Within LDA, tetragonal WTiC (space group I-4m2) is found to have a formation energy from the elements of -0.4 eV atom⁻¹.